According to ωB97M-V//ωB97X-D3(BJ), the pre-reaction complex of the gas-phase addition RuOF₄ + N₂H₄ → Ru(NH₂NH)(OH)F₄ (singlet state) (remark: not checked against measurements) has an enthalpy change from the free reactants at 298 K of -109.8 kJ mol⁻¹. According to ωB97X-D3(BJ), the gas-phase insertion MoH2(EtCp)2 + SiH2 → MoH(EtCp)2(SiH3) has a molybdenum–hydrogen distance across the broken bond in the product of 3.40 angstrom, a Mo–H Mayer bond order in the product (broken bond) of 0.03, a length of the newly formed Mo–Si bond in the product of 2.48 angstrom, a product Mayer bond order for the newly created Mo–Si bond of 0.90, a length of the newly formed Si–H bond in the product of 1.50 angstrom and a product Mayer bond order for the newly created Si–H bond of 0.92.